Computed values

According to rev-vdW-DF2, the reaction SiH(CH3)3* → SiH(CH3)2* + CH3* on Ru(0001) precovered with 2.5 acac per nm² (1.59 nm² cell, acac: acetylacetonate) (remark: this method missed its lab check on clean surfaces' barriers; the saddle has no imaginary mode on a rigid slab; DFT didn't follow the whole path; an earlier saddle may be higher; the clean surface's cell may differ in width) has a difference in gas-referenced transition-state energy between the covered and clean surfaces (covered − clean) of -0.04 eV.
According to PBEsol on rescaled r2SCAN geometries, a free-standing 2.04 nm diameter [100] nanowire of WSi2 (I4/mmm) (78 atoms per repeat, as W26Si52, 300 K, current along the wire) (remark: not checked against measurements; functionals differ widely on its moments; its moments gain little, and may vanish with more k-points) has a G_ball of 14.5 G₀, a ballistic conductance per unit area of 0.346 ×10¹⁵ S/m², a specific ballistic conductance (G/A) divided by its bulk value of 2.55 and a conductivity ratio σ/σ_bulk assuming equal, constant relaxation times of 0.973.
According to r2SCAN ΔSCF on r2SCAN+rVV10 geometries, a C atom (in C3H8HfN; bonded to 2 H, N and C) of the adsorbed product of the step O-H* + (O)2Hf(NEtMe)2* → (O)3Hf(NEtMe)* + HNEtMe (earlier: Hf(NEtMe)4 binds at O-H and loses NEtMe as HNEtMe, then the grafted group loses NEtMe as HNEtMe to another O-H) on hydroxylated m-HfO2(001) slab with 7.6 bridge-bonded OH per nm² of surface (adsorbed at a surface density of 0.95 × 10¹⁴ per cm²) (remark: its lab check passed, but had no case like this; the product may have lower forms) has an E_B(C 1s) (adsorbate-free surface E_vac = 0, calibrated to one experimental line) of 290.80 eV.
According to r2SCAN-D4/SMD//B3LYP-D4, the wet-etch step in which water cleaves the Y-O bond of Y(OH)2(H2O)-OSi(OH)3 (cluster model of Y silicate) (model with 3 extra explicit waters, bond hydrolysis in pure water) (remark: this method missed its lab check; the metal has fewer neighbors than in many solids, so may react far more easily than its film; the metal may hold too few waters; ωB97M-V's barriers on metals are below measured ones; forms with a further bridge, which can be much lower, were left out) has an overall free-energy barrier ΔG‡ (25 °C, largest climb from the reactants or any earlier minimum) of 26.2 kJ mol⁻¹ and a per-bond log10 TST rate (rate in s⁻¹) in water alone at T = 25 °C of 8.2.